{"compound": "m-phase HfO2(001) on an amorphous SiO2 layer", "system": "O vacancy with 2 La in place of 2 Hf beside it (charge 0; 0.9 Å into the monoclinic HfO2 from the interface; nearest its centre are La at 1.9 Å, La at 2.0 Å and O at 2.1 Å) in a stack", "method": "PBEsol on HSE06 geometries", "remark": "atoms' shifts narrowly missed their lab check; one small model of the interface; includes a wider rearrangement of the stack", "initial-state O 1s binding energy shift due to the defect, for a single atom 2.1 Å from the defect centre [eV]": 0.18, "initial-state O 1s binding energy shift due to the defect, for a single atom 2.5 Å from the defect centre [eV]": -0.80, "defect-induced chemical shift of the oxygen 1s binding energy (initial state, one atom, lower-valued of 2 environments at 2.8 Å from the defect centre) [eV]": -0.36, "initial-state contribution to the defect-induced O 1s binding-energy shift ΔE_B of an individual atom 2.8 Å from the defect center (algebraically higher of 2 distinct shifts at that distance) [eV]": 0.31, "defect-induced chemical shift of the oxygen 1s binding energy (initial state, one atom, lower-valued of 2 environments at 2.9 Å from the defect centre) [eV]": -0.35, "initial-state contribution to the defect-induced O 1s binding-energy shift ΔE_B of an individual atom 2.9 Å from the defect center (algebraically higher of 2 distinct shifts at that distance) [eV]": 0.33}
{"compound": "SiO2 on Si(001) (model 2)", "system": "interstitial H (charge +1; 0.2 Å into the Si from the interface; nearest its centre are H at 0.0 Å, Si at 1.6 Å and Si at 1.7 Å) in a stack", "method": "PBEsol on HSE06 geometries", "remark": "atoms' shifts narrowly missed their lab check; one small model of the interface; includes a wider rearrangement of the stack; atoms move off their sites", "initial-state O 1s binding energy shift due to the defect, for a single atom 3.7 Å from the defect centre [eV]": 0.54, "initial-state Si 2p binding energy shift due to the defect, for a single atom 3.7 Å from the defect centre [eV]": 0.56, "initial-state Si 2p binding energy shift due to the defect, for a single atom 3.8 Å from the defect centre [eV]": 0.53}
{"compound": "amorphous SiO2 on an amorphous InGaZnO4 substrate", "system": "O vacancy with added F (charge +1; 2.1 Å into the amorphous SiO2 from the interface; nearest its centre are F at 0.0 Å, Si at 1.6 Å and O at 2.6 Å) in a stack", "method": "PBEsol on HSE06 geometries", "remark": "atoms' shifts narrowly missed their lab check; one small model of the interface; includes a wider rearrangement of the stack; atoms move off their sites", "initial-state O 1s binding energy shift due to the defect, for a single atom 3.7 Å from the defect centre [eV]": 0.21, "initial-state In 3d binding energy shift due to the defect, for a single atom 3.8 Å from the defect centre [eV]": 0.80, "initial-state Si 2p binding energy shift due to the defect, for a single atom 4.0 Å from the defect centre [eV]": 0.10}
{"compound": "sandwich of non-crystalline HfO2 between TiN(001) slabs (oxygen content raised by 5.2 atoms per nm²)", "system": "C on O's site (in the electrode's outer plane; nearest its centre are C at 0.0 Å, N at 1.4 Å and Ti at 2.1 Å) in a stack", "method": "PBEsol on r2SCAN geometries", "remark": "atoms' shifts narrowly missed their lab check; one small model of the interface; the stack has a lower, rebuilt form; includes a wider rearrangement of the stack; atoms move off their sites", "defect-induced chemical shift of the oxygen 1s binding energy (initial state, one atom, lower-valued of 2 environments at 2.8 Å from the defect centre) [eV]": -0.19, "initial-state contribution to the defect-induced O 1s binding-energy shift ΔE_B of an individual atom 2.8 Å from the defect center (algebraically higher of 2 distinct shifts at that distance) [eV]": -0.04, "initial-state N 1s binding-energy shift caused by the defect (mean over 2 atoms 3.0 Å from the defect's centre, the 4th highest in value of 4 sorts there) [eV]": -0.06, "initial-state ΔBE(N 1s) due to the defect (single atom, 3rd highest ΔBE of 4 site types 3.0 Å from defect center) [eV]": -0.01, "initial-state N 1s binding-energy shift caused by the defect (mean over 3 atoms 3.0 Å from the defect's centre, the 2nd highest in value of 4 sorts there) [eV]": 0.07, "defect-induced ΔE_B(N 1s) (initial state, one atom 3.0 Å from the defect center, highest of 4 distinct values there) [eV]": 0.27}